{"formula": "Co4PdAl5", "sg": "#123", "xc": "LDA+SOC", "calculated band gap [eV]": 0.00}
{"formula": "Pt5Ni6", "sg": "#1", "case": "neutral Pt-on-Ni antisite (Pt(Ni)) (site 5 of 6), 33-atom supercell, Ni-rich conditions", "xc": "PBEsol", "formation energy [eV]": 0.19}
{"formula": "Ta4Nb", "sg": "#87", "xc": "PET-OMat-S (machine-learned potential)", "lowest optical phonon at the zone centre (negative if imaginary) [cm⁻¹]": 91.95}
{"formula": "Ge2Si", "sg": "P2/m", "xc": "PET-MAD-S 1.6 (machine-learned potential)", "volume [Å³/atom]": 21.9}
{"formula": "Cu4Hg2SiGeS4Se4", "sg": "P1", "xc": "PBEsol", "formation energy [eV/atom]": -0.33}
{"formula": "La2NiO4", "sg": "Cmce", "case": "Eu substituting for La, 12.5% Eu", "xc": "HSE06", "remark": "doubtful: it relaxed to a cell whose proportions differ from the given one's by over 8%", "density of states within about 0.4 eV of the Fermi level [states/eV per atom]": 0.050, "spin polarisation near the Fermi level [%]": 100, "net spin moment of the cell [μB]": 14, "largest spin moment on one atom [μB]": 5.954}
{"formula": "Sc2CSe (11-20)", "sg": "#160", "case": "5.6-Å-thick slab", "xc": "HSE06", "electron affinity [eV]": 2.53}
{"formula": "Y3CuGeS7", "sg": "#173", "case": "Se at the S position (Se(S)) (site 2 of 3), 1 out of 28", "xc": "LDA", "remark": "doubtful: it includes the strain energy of another functional's geometry", "substitution energy [eV]": 0.68}
{"formula": "RuNiGe4", "sg": "#69", "xc": "r2SCAN", "density of states within about 0.4 eV of the Fermi level [states/eV per atom]": 0.397}
{"formula": "Ba2AuN (11-20)", "sg": "#160", "case": "6.0-Å-thick slab", "xc": "r2SCAN", "surface energy [J/m2]": 0.51}
{"formula": "IrIn3", "sg": "Cmcm", "case": "neutral Ir vacancy, 24-atom cell, In-rich", "xc": "r2SCAN", "formation energy [eV]": 0.13}
{"formula": "Ta6W5Mo (010)", "sg": "#71", "case": "6.8-Å-thick slab", "xc": "HISS", "remark": "doubtful", "work function [eV]": 5.08}
{"formula": "L12 TaCo3", "case": "Si at the Co position (Si(Co)), 1 out of 24", "xc": "r2SCAN", "lattice constant a [Å]": 3.607, "mean distance from the doped site to its 12 nearest neighbours [Å]": 2.563, "change in volume per atom [%]": 0.549}
{"formula": "pseudobrookite-type Al2TiO5", "case": "Mn at the Ti position (Mn(Ti)), 1 out of 6", "xc": "OFR2", "remark": "doubtful: it includes the strain energy of another functional's geometry", "substitution energy [eV]": 4.30}
{"formula": "Cr3Co5", "sg": "#65", "xc": "PBEsol", "calculated band gap [eV]": 0.00}
{"formula": "delta-Al3Ni2", "sg": "#164", "case": "Ga at the Ni position (Ga(Ni)), 1 out of 12", "xc": "r2SCAN", "lattice constant a [Å]": 4.036, "lattice constant c [Å]": 4.880, "mean distance from the doped site to its 11 nearest neighbours [Å]": 2.622, "change in volume per atom [%]": 1.891}
{"formula": "Rb2PbO3", "sg": "Pnma", "case": "In substituting for Pb, 1 in 4", "xc": "DD-RSH-CAM", "remark": "doubtful", "calculated widest gap near the Fermi level [eV]": 3.939}
{"formula": "GdPd2Si3", "sg": "P6/mmm", "xc": "SOGGA", "volume [Å³/atom]": 16.0}
{"formula": "Ir2Rh2Zn2AlIn", "sg": "#111", "xc": "PBEsol", "volume [Å³/atom]": 14.1}
{"formula": "Cu2HfSe2Te", "sg": "P-1", "case": "As substituting for Se (next to 3 Cu and 1 Hf), 1 in 8", "xc": "HSE06", "calculated widest gap near the Fermi level [eV]": 0.585, "calculated gap between filled and empty levels [eV]": 0.000}
{"formula": "BaCaMg", "sg": "C2/m", "case": "La substituting for Ca, 1 in 12", "xc": "r²SCAN+D3(BJ)+SOC", "density of states within about 0.4 eV of the Fermi level [states/eV per atom]": 1.199}
{"formula": "Zr2TaGe6 (001)", "sg": "#21", "case": "6.9-Å-thick slab", "xc": "PBEsol", "surface energy [J/m2]": 1.70}
{"formula": "Ta3Sn", "sg": "Pm-3n", "case": "Cd substituting for Sn, 1 in 8", "xc": "r2SCAN", "substitution energy [eV]": 1.60}
{"formula": "Co2CuAgAl4", "sg": "#21", "xc": "r2SCAN", "density [g/cm³]": 6.380, "mean distance to the nearest neighbour [Å]": 2.492, "lattice constant a [Å]": 5.076, "lattice constant b [Å]": 7.964, "lattice constant c [Å]": 5.115, "mean distance from Cu to its 8 nearest neighbours [Å]": 2.552}